{"formula": "TaF5···PH3 precursor complex on the gas-phase protolysis pathway to Ta(PH2)F4 + HF", "case": "spin singlet", "xc": "ωB97X-D3(BJ)", "H-F distance (bond that the reaction forms) [Å]": 3.21, "H-F Mayer bond order (bond that the reaction forms)": 0.00}
{"formula": "PtF6···CH3C(O)OH reactant complex on the gas-phase protonolysis pathway to Pt(CH3C(O)O)F5 + HF", "case": "multiplicity = 3", "xc": "ωB97X-D3(BJ)", "H-F distance (bond that the reaction forms) [Å]": 1.18, "H-F Mayer bond order (bond that the reaction forms)": 0.45}
{"formula": "the product complex of the gas-phase protolysis RuF5 + HI → RuF4I + HF", "case": "quartet", "xc": "ωB97X-D3(BJ)", "H-F distance (bond that the reaction forms) [Å]": 0.94, "H-F Mayer bond order (bond that the reaction forms)": 0.94}
{"formula": "the gas-phase protolysis IrF6 + H2O2 → Ir(OOH)F5 + HF", "xc": "ωB97X-D3(BJ)", "H-F distance (new bond in the second product) [Å]": 0.93, "H-F Mayer bond order (new bond in the second product)": 0.97}
{"formula": "WOF4 + HBr → WOBrF3 + HF protolysis transition state in the gas phase", "case": "reaction path with 2S+1 = 1", "xc": "ωB97X-D3(BJ)", "H-F distance (forming bond) [Å]": 1.14, "H-F Mayer bond order (forming bond)": 0.48}
{"formula": "the reactant complex of the gas-phase protolysis Ta(NH2)2F3 + NH3 → Ta(NH2)3F2 + HF", "case": "singlet", "xc": "ωB97X-D3(BJ)", "H-F distance (bond that the reaction forms) [Å]": 2.47, "H-F Mayer bond order (bond that the reaction forms)": 0.00}
{"formula": "product complex formed when ReF6 is protonolyzed by (CH3)2NNH2 in the gas phase to Re(CH3N(CH3)NH)F5 and HF", "case": "multiplicity: doublet", "xc": "ωB97X-D3(BJ)", "H-F distance (bond that the reaction forms) [Å]": 0.95, "H-F Mayer bond order (bond that the reaction forms)": 0.89}